First-principles data

SiH3Me adsorbed on bare Cu(111), coverage 1.14 per nm², intact
functional: rev-vdW-DF2
remark: the same calculation in r2SCAN+rVV10 missed its lab check
adsorption energy (negative if bound): -0.37 eV

gas-phase dipolar dissociation e⁻ + AuCl(C2H4) → AuCl⁻ + C2H4⁺ + e⁻
functional: ωB97M-V//ωB97X-D3(BJ)
remark: not checked against measurements
thermodynamic threshold (T = 0 K): 10.22 eV

amorphous In2O3, O atom (bonded to 3 In; 3.76 Å from the defect) at interstitial H (charge -1; as a hydroxyl; nearest metals In at 2.2 Å, In at 2.4 Å, In at 2.5 Å, In at 3.0 Å and In at 3.4 Å)
functional: HSE06 on r2SCAN geometries
remark: such values missed their lab check; a learned potential made the glass; it may ionize in a larger cell; metals trap two of the electrons, and in HSE06 such forms are almost never as stable as charge +1
nuclear quadrupole coupling constant C_Q of ¹⁷O: 4.79 MHz

silicon (Si) (space group No. 227), Na interstitial at an extrinsic (111) SF, charge +1
functional: r2SCAN (VASP)
remark: not checked against measurements
segregation energy E_seg for the most favourable site at or adjacent to the fault (negative for binding): -0.724 eV

amorphous SiO2 surface bearing 4.1 OH groups per nm², tetrakis(dimethylamido)hafnium adsorbed on a full inhibitor layer of butyl(dimethylamino)dimethylsilane (bound by SiMe2(nBu)(NMe2) + H* → SiC6H15* + C2H7N; 2.1 per nm²), 1.45 nm² cell, gas at 10 Pa
functional: transition-state theory on ωB97M-V//r2SCAN+rVV10
remark: not checked against measurements; one patch of a glass that a learned potential made; the slab has a lower form; with estimated vibrations
log₁₀ of the equilibrium fractional surface coverage of the undissociated molecule at 250 °C, reactions excluded: -7.2

amorphous InGaZnO4, Ga atom (bonded to 4 O; 3.81 Å from the defect) at an O vacancy (charge +2; the missing O was bonded to 2 In and 1 Ga; nearest metals In at 2.3 Å, In at 2.5 Å, Ga at 3.0 Å, In at 3.2 Å and Ga at 3.4 Å)
functional: r²SCAN
remark: such values missed their lab check; a learned potential made the glass
C_Q (e²qQ/h) of ⁷¹Ga: -6.7 MHz
η (EFG): 0.85

dissociative electron attachment to gas-phase CFClI yielding CClI⁻ + F
functional: PBE0-D3(BJ)//ωB97X-D3(BJ)
remark: not checked against measurements
thermodynamic threshold (T = 0 K): 2.36 eV

N on O's site with added H near the interface of amorphous HfO2 on amorphous In3GaZn2O8, 6.4 Å into the amorphous In3GaZn2O8 from interface 1
functional: HISS
remark: one site in one model; not checked against measurements
H binding energy at fixed charge state q = 0 (free-atom reference, positive = bound): 4.15 eV
E_b(H) at E_F = E_C of a-In3GaZn2O8 (vs. free H atom, E_b > 0 means bound): 3.36 eV

gas-phase dissociative ionization e⁻ + GaMe(SMe) → Ga(SMe) + CH3⁺ + 2 e⁻
functional: r2SCAN-D4//ωB97X-D3(BJ)
remark: not checked against measurements
thermodynamic threshold (T = 0 K): 11.36 eV

gas-phase dissociative electron attachment e⁻ + W(vinyl)Cl5 → W(vinyl)Cl4⁻ + Cl
functional: B2GP-PLYP-D3(BJ)//ωB97X-D3(BJ)
remark: not checked against measurements
thermodynamic threshold (T = 0 K): -0.82 eV

m-HfO2 (-111) slab in vacuum (P21/c, 5 cation layers), bare
functional: one-shot HSE06 on r2SCAN+rVV10 orbitals and geometries
remark: not checked against measurements; the k-mesh can miss a band edge
electron affinity E_vac − E_C (bulk E_C, avg. of both faces): 2.27 eV

amorphous In-Zn oxide (In:Zn = 1:2), In atom (bonded to 6 O; 3.63 Å from the defect) at interstitial H (charge -1; as a hydroxyl; nearest metals Zn at 2.4 Å, Zn at 2.5 Å, In at 2.6 Å, In at 2.6 Å and In at 2.8 Å)
functional: LAK on r2SCAN geometries
remark: such values missed their lab check, which had only other elements; a learned potential made the glass; it may ionize in a larger cell; metals trap two of the electrons, and in HSE06 such forms are almost never as stable as charge +1; includes a lasting rearrangement of the glass
indium-115 quadrupolar coupling C_Q: -143 MHz

intermetallic Y3Rh3Ga8 (space group No. 71), r2SCAN structure, axes a < b < c
functional: LAK
Sharvin conductance per unit area through the (111) plane: 0.387 ×10¹⁵ S/m²

gas-phase dissociative electron attachment e⁻ + WO(NMe2)2 → WO(NMe2) + NMe2⁻
functional: B2GP-PLYP-D3(BJ)//ωB97X-D3(BJ)
remark: not checked against measurements
thermodynamic threshold (T = 0 K): 3.99 eV

Ag substituting for Ru at the Σ5 (310)[001] symmetric tilt grain boundary in CsCl-type RuAl, one solute atom per 0.84 nm²
functional: RPBE
remark: not checked against measurements
segregation energy at the most stable site, relative to a substitutional site in bulk RuAl (negative = favorable segregation): -0.12 eV

D022 VNi3 (space group I4/mmm)
functional: LAK
remark: not checked against measurements
Sharvin conductance per unit area through the (001) plane: 0.629 ×10¹⁵ S/m²
Sharvin conductance per unit area through the (100) plane: 0.560 ×10¹⁵ S/m²
Sharvin conductance per unit area through the (110) plane: 0.596 ×10¹⁵ S/m²
Sharvin conductance per unit area through the (101) plane: 0.581 ×10¹⁵ S/m²
Sharvin conductance per unit area through the (111) plane: 0.607 ×10¹⁵ S/m²
ballistic conductance per area, mean over all planes: 0.605 ×10¹⁵ S/m²

gas-phase reaction SbI3 + H2O → SbI2(OH) + HI
functional: CCSD(T)//PBE0-D3(BJ)
remark: not checked against measurements
reaction enthalpy at 298 K: 67.4 kJ mol⁻¹

CoSi2(111) without adsorbates, its outer trilayer consisting of one Co plane between two Si planes, surface Si atom (bonded to 3 Co and 2 Si, and to C of the adsorbate; 0.1 Å above the adsorbate-free surface's top heavy atom; one of 2 alike) beside intact adsorbed CpH, coverage 0.91 per nm²
functional: r2SCAN ΔSCF on r2SCAN+rVV10 geometries
remark: its lab check passed, but had no case like this
Si 2p3/2 binding energy (referenced to the Fermi level, calibrated to one measured line): 99.12 eV
Si 2p3/2 core-level shift with respect to the substrate line: -0.27 eV
initial-state contribution to the substrate-referenced silicon 2p3/2 binding-energy shift: -0.27 eV
final-state component of the Si 2p3/2 CLS (referenced to the substrate line): 0.00 eV

intermetallic LaRhIn2 (space group No. 63), r2SCAN structure, axes a < c < b
functional: LAK
a-axis ρ₀λ figure of merit in the constant-mean-free-path approximation: 22.5 ×10⁻¹⁶ Ω m²
b-axis ρ₀λ figure of merit in the constant-mean-free-path approximation: 22.3 ×10⁻¹⁶ Ω m²
ρ₀λ product along c (constant mean free path approximation): 17.2 ×10⁻¹⁶ Ω m²
ρ·λ (constant-MFP model, with ρ taken as 3/Tr σ): 20.4 ×10⁻¹⁶ Ω m²

a single Mo adatom on Ta(110) with Ir in a quarter of its top layer
functional: RPBE
remark: the same calculation in r2SCAN+rVV10 missed its lab check on metal adatoms; the added element's arrangement is assumed
adatom adsorption energy E_ads (gas-phase atom as zero, negative if bound): -4.685 eV

indium gallium oxide (amorphous, 3 In per 1 Ga), In atom (bonded to 5 O at 2.07 to 2.30 Å), defect-free, quenched sample 4
functional: r²SCAN
remark: such values missed their lab check, which had only other elements; a learned potential made the glass
indium-115 quadrupolar coupling C_Q: 295 MHz
η (EFG): 0.33

CH2CHC adsorbed on Ru(10-15)
functional: RPBE//rev-vdW-DF2
remark: the same calculation in rev-vdW-DF2 missed its lab check
ΔE_f [CH4(g)/H2(g) reference]: 2.95 eV

beta-silicon nitride, Ta in an interstitial position (Ta_i), charge 0, spin 1/2, about S6 symmetry, nucleus: Ta with 6 N at 2.44 Å and 6 Si at 2.76 Å, part of the defect and with the most spin
functional: PBEsol on HSE06 geometries
net unpaired spin inside the atomic Voronoi polyhedron: 0.732 electrons

the reaction NbCp(CO)4* → Nb(cyclo[CCHCHCHCH])(CO)4* + H* on Si-terminated NbSi2(10-12)
functional: harmonic transition-state theory on r2SCAN+rVV10//rev-vdW-DF2
remark: the same calculation in rev-vdW-DF2 missed its lab check on barriers; the surface itself rearranges; the barrier may be far too high, as the path may not begin at the reactant's lowest pose; only an estimate, as no saddle converged
log10 k_fwd (s⁻¹) at 200 °C: 3.4
log10 k_fwd (s⁻¹) at 300 °C: 4.8
log10 k_fwd (s⁻¹) at 400 °C: 5.8
common logarithm of the rate constant of the back reaction in s⁻¹ per site, at 300 °C and unit coverages: 2.3
log₁₀ of the surface reaction probability per collision from the gas phase at 300 °C: -0.2

an isolated pair of neutral He and Cr atoms, lowest electronic state found, positive if the Cr end is positive
functional: scalar-relativistic r2SCAN
μ(R = 0.05 Å): 0.59 D
μ(R = 0.07 Å): 0.75 D
μ(R = 0.1 Å): 0.73 D
μ(R = 0.125 Å): 0.65 D
μ(R = 0.15 Å): 0.60 D
μ(R = 0.2 Å): 0.31 D

cross-layer V_S–N_S complex in freestanding single-layer 2H-MoS2
functional: dielectric-dependent range-separated hybrid r2SCAN
remark: such values missed their lab check
charge-state transition level (+1/0) referenced to the VBM: 1.02 eV
charge-state transition level (+1/0) under the CBM: 1.73 eV
vacuum-aligned ε(+1/0): -5.63 eV
charge-state transition level (0/−1) referenced to the VBM: 1.94 eV
charge-state transition level (0/−1) under the CBM: 0.81 eV
vacuum-aligned ε(0/-1): -4.72 eV

hydroxyl-covered (0001) face of alpha-Al2O3 bearing 15.3 bridged OH groups per square nanometre, surface O atom (bonded to H and Al, and to B of the adsorbate; donating an H bond to O; 0.6 Å above the adsorbate-free surface's top heavy atom) beside intact adsorbed BBr3, coverage 0.73 per nm²
functional: r2SCAN+rVV10
remark: a bond of the surface opens
length of the O–H bond: 1.01 Å
length of the O–Al bond: 2.07 Å
O(surface)-B(adsorbate) bond distance: 1.45 Å
H-to-acceptor separation in the H bond donated to oxygen: 1.69 Å

gaseous Fe(CO)2⁺, quartet, cation of: dicarbonyliron
functional: ωB97X-D3(BJ)
Hirshfeld atomic charge of Fe: 0.56 e
charge per CO ligand (Hirshfeld): 0.22 e
Hirshfeld spin population on the Fe atom: 3.02
Hirshfeld spin per CO: -0.01

3C-silicon carbide (space group No. 216), Mn incorporated on the Si sublattice (Mn_Si), with the pure elements as reservoirs
functional: r2SCAN with HSE06 band edges
remark: not checked against measurements
defect formation enthalpy with the Fermi energy at midgap: 2.38 eV
equilibrium charge state for a mid-gap Fermi level: 1 e

NiSi (space group Pnma), free-standing 0.67 nm thick (010) film, 4 atomic layers, with 3.5 O atoms/nm² adsorbed in an ordered layer on the top face, 300 K, current along [100]
functional: RPBE on rescaled r2SCAN geometries
remark: not checked against measurements
G_ball/W: 3.58 G₀/nm
specific ballistic conductance G_b/A: 0.409 ×10¹⁵ S/m²
specific ballistic conductance (G/A) divided by its bulk value: 0.642
electrical conductivity normalized to the bulk value for the same constant relaxation time: 0.314
fraction of the adsorbate-free film's ballistic conductance along the same lattice direction: 0.627

Ruddlesden-Popper Sr2ZrO4, (001) film at -2% biaxial strain, space group Pbca, the ideal Ruddlesden-Popper cell's axes a ≤ b, single domain at 0 K and fixed strain
functional: LDA
remark: not checked against measurements
minimum principal static relative permittivity: 14.2
second-largest principal static dielectric constant: 22.5
maximum static dielectric eigenvalue ε_max: 31.0

the aqueous cleavage of the Si-O bond of Si(OH)2F-OSiH3 (a cluster model of SiO2) by acid hydrolysis with H3O⁺, no further explicit waters, etchant at 1 mol/L, associative path
functional: LC-ωPBE-D3(BJ)/SMD//B3LYP-D4
remark: this method missed its lab check; with so few waters the separated reactants lie too high, so the etchant seems too reactive
Gibbs energy change ΔG for forming the prereaction complex from the separated reactants at 25 °C: 4.5 kJ mol⁻¹
first transition-state free energy with respect to infinitely separated reactants (silicon–oxygen bond formation and hydrogen transfer, 25 °C): 84.7 kJ mol⁻¹
ΔG(INT) vs. separated reactants (adduct, 25 °C): 53.8 kJ mol⁻¹
relative free energy of TS2 at 25 °C (Si-O cleavage, separated reactants taken as zero): 84.3 kJ mol⁻¹
product-complex free energy at 25 °C, referenced to the free reactants: 40.2 kJ mol⁻¹